| Formula | Symmetry | Case | Theory | Remark | Result |
|---|---|---|---|---|---|
| GaPdY2 | Amm2 | - | MACE-MPA-0 (machine-learned potential) | - | shear modulus (Hill average) 23.98 GPa; Young's modulus (Hill average) 64.17 GPa; Poisson's ratio (Hill average) 0.338; longitudinal speed of sound in a polycrystal 3.945 km/s; transverse speed of sound in a polycrystal 1.951 km/s; elastic Debye temperature 228.2 K |
| CoNi3 | R-3m | ε_biax = +1.6% in the (0001) plane | DFT-r2SCAN | without LO-TO splitting | highest zone-center phonon 299 cm⁻¹ |
| AgIr2Sc3 | P4/mmm | - | PBEsol+SOC | doubtful: it includes the strain energy of another functional's geometry | formation energy -0.79 eV per atom |
| Al5W | R32 | +1.2% uniaxial strain parallel to [1-100] | DFT-PBEsol | - | lowest optical phonon at the zone centre (negative if imaginary) 150.0 cm⁻¹ |